{"formula": "(102) Be4Te3Se surface", "sg": "No. 121", "xc": "r2SCAN+rVV10", "surface energy γ [J m-2]": 0.59}